Calculated properties

formula, space group, system, theory, remark, result
beta-gallium oxide, C2/m, "Os_{Ga}, charge +1, spin 1, on the Ga site with 6 O at a mean 2.00 Å, about Cs symmetry, nucleus: O with 2 Ga at 1.88 Å and 1 Os at 1.96 Å, 1.96 Å from the atom with the most spin", DFT-HSE06, -, net p spin on the atom (in its PAW sphere) 0.080 electrons
m-zirconia, -, "O_{i}-O_{i}, charge state +1, 3-fold coordinated O site, C1 symmetry", DFT-r2SCAN, -, bond length O-O (the shortest at the defect) 1.391 Å; bond length O-O (the 2nd shortest at the defect) 1.474 Å; net spin moment 1 μB
amorphous oxide of In and Ga in the atomic ratio 1:1, -, "O atom (bonded to 2 In and 1 Ga; 1.60 Å from the defect) at interstitial H (charge +1; as a hydroxyl; nearest metals Ga at 2.3 Å, Ga at 2.5 Å, In at 2.7 Å, In at 2.8 Å and Ga at 3.3 Å)", LAK on r²SCAN geometries, such values missed their lab check; a learned potential made the glass; includes a lasting rearrangement of the glass, quadrupole coupling C_Q of ¹⁷O 2.74 MHz
N2H4 adsorbed on α-cristobalite SiO2(101) with 4.9 F per nm², -, "not dissociated, surface concentration 0.61E14 cm-2", r²SCAN+rVV10, -, shortest bond from adsorbate N to surface Si 2.12 Å; largest change in N-H bond length on adsorption 0.006 Å; largest change in N-N bond length on adsorption 0.002 Å
4H-silicon carbide, P63mc, "B_{C}-Si_{C}, 4H polytype, charge 0, spin 1/2, on the quasi-cubic site of C and the quasi-cubic site of C, about C1 symmetry, nucleus: C with 4 Si at 1.88 to 1.89 Å, 3.11 Å from the atom with the most spin", DFT-HSE06, -, isotropic ¹³C hyperfine coupling a 21.4 MHz; axial ¹³C hyperfine coupling b (A∥ = a + 2b) 5.41 MHz; net spin on the atom (in its Voronoi cell) 0.052 electrons; net s spin on the atom (in its PAW sphere) 0.004 electrons; net p spin on the atom (in its PAW sphere) 0.029 electrons
clean W(110), -, "ordered monolayer of the carboxylic acid C7HF5O2 (R-COOH → RCOO* + ½ H2, R = pentafluorophenyl), areal density 4.04 nm⁻², 2-molecule supercell", rev-vdW-DF2, this kind of calculation missed its lab check, "monolayer thickness (from the uncoated surface's top atom to the molecules', not counting H) 8.4 Å"
HfZrO4, Pc, "N on O's site next to Y on Zr's site, polar orthorhombic phase, Hf and Zr in alternate (001) planes, charge 0, on the O site with 2 Hf at 2.04 to 2.13 Å and 1 Zr at 2.17 Å", DFT-r2SCAN, "such values missed their lab check, which had only other elements; the frozen core may make Hf's shifts 10 to 20% too large", initial-state Hf 4f binding-energy shift from the perfect crystal (one atom 2.6 Å from the defect's centre) -0.30 eV; initial-state Hf 4f binding-energy shift from the perfect crystal (one atom 2.8 Å from the defect's centre) -0.19 eV
Sn-O bond breaking by HF(aq) in SnO modeled as a Sn(OH)-OSnOH cluster, -, "1 M etchant, 3 more waters treated explicitly, bond from the metal to the incoming group forms first", ωB97M-V/SMD//B3LYP-D4, "this method missed its lab check; includes the metal's uptake of water; the metal may hold too few waters; forms with a further bridge, which can be much lower, were left out", electronic energy of the reactant complex relative to the separated reactants -146.4 kJ/mol; electronic energy of the first transition state relative to the separated reactants (Sn-F forms) -138.1 kJ/mol; electronic energy of the intermediate relative to the separated reactants (with the bond whole and a new group other than water on the metal) -171.4 kJ/mol; electronic energy of the product complex relative to the separated reactants -151.4 kJ/mol
H-covered (0001) surface of InN, -, "reaction H* + H* → H2(g) (recombinative desorption) at two neighbouring top atoms (In-H and In-H), H on 3 of every 4 surface atoms, 1.30 nm² slab cell", RPBE//r²SCAN+rVV10, r2SCAN+rVV10 missed its lab check on barriers, activation barrier 1.12 eV
GeS2 glass, -, "reaction Ge-S + NH3 → Ge-NH2 + H-S of one molecule with one Ge-S bond, reactant complex, one 2.42 Å Ge–S bond chosen for a low-energy product, attacked Ge bonded to 2 S, leaving S bonded to 2 Ge at 89° to the reacting bond", r²SCAN+rVV10, a learned potential made the glass, Bader charge of the attacked Ge 0.97 e; Bader charge of the leaving S -0.77 e; Bader charge of the molecule's N -1.30 e; Bader charge of the transferred H 0.46 e
amorphous phase of InGaZnO4 (3 K/ps quench), -, "O atom (neighbours Ga at 1.92 Å (which has 5 O), Zn at 1.97 Å (3 O), In at 2.30 Å (5 O), In at 2.37 Å (6 O); 3.67 Å from the defect) at an O vacancy (charge +2; the missing O was bonded to 1 In, 1 Ga and 1 Zn; nearest metals Zn at 2.3 Å, Zn at 2.8 Å, Ga at 3.0 Å, Ga at 3.0 Å and In at 3.2 Å)", LAK with a full core hole on r²SCAN geometries, such values missed their lab check; a learned potential made the glass, shift of the onset of the O K-edge absorption (relative to the same atom without the defect) 0.14 eV; shift of the centroid of the O K-edge absorption (relative to the same atom without the defect) -0.13 eV
the aqueous cleavage of the Ge-Ge bond of Ge(GeH3)(OH)2-GeH3 (a cluster model of germanium) by F⁻, -, "2 further explicit waters, etchant at 1 mol/L, associative path", ωB97M-V/SMD//B3LYP-D4, this method missed its lab check; the change with temperature is unreliable; ωB97M-V's barriers for Ge and SiGe are far above those from measured etch rates, "Gibbs energy barrier at 80 °C (largest rise from the reactants or any minimum reached first) 116.6 kJ/mol; log10 of the Eyring rate per bond in s⁻¹ (80 °C, 1 mol/L of etchant) -4.4"
Mg on Ga's site with added H near the interface of SiO2 on the polar faces of GaN, -, "3.5 Å into the GaN from interface 1, the Ga face, (0001), of GaN against SiO2", HISS, one site in one model; shallow levels aren't counted, stable charge across the gap of GaN 0.00 e
first transition state for Si-O bond cleavage by H3PO4 with H3O⁺ in the SiO2 cluster model Si(OSiH3)3-OSiH3 in water, -, "3 further explicit waters, etchant at 1 mol/L, its parts already together, associative path; at this point: Si-O forms and 2 H transfers", B3LYP-D4/C-PCM, -, Si-O distance (bond to the leaving group) 1.818 Å; magnitude of the imaginary frequency 461 cm-1; Si-O distance (forming bond) 1.885 Å; angle between the forming bond and the bond to the leaving group 177 degrees
clean m-HfO2(-111), -, "O atom (bonded to C, and to Hf of the surface; O-C 1.27 Å, O-surface Hf 2.17 Å) of intact adsorbed W(CO)6, coverage 0.76 × 10¹⁴ cm⁻²", r²SCAN ΔSCF on r²SCAN+rVV10 geometries, "its lab check passed, but had no case like this", "core-level O 1s binding energy (from the vacuum level of the adsorbate-free surface, calibrated to one measured line) 536.50 eV; core-level O 1s binding-energy shift (relative to the substrate's own line) 1.02 eV; initial-state part of the O 1s shift (relative to the substrate's own line) 0.40 eV; final-state (screening) part of the O 1s shift (relative to the substrate's own line) 0.62 eV"
interstitial O2 in amorphous Ga-Zn-O (Ga:Zn = 1:2), -, "at a site beside a void where it rests at charge 0 as a triplet O2 molecule, with O–Zn bonds of 2.46 Å and 2.36 Å", DFT-r2SCAN, "a learned potential made the glass; not checked against measurements, and a related check on crystals missed; one site in one model", effective correlation energy U 0.49 eV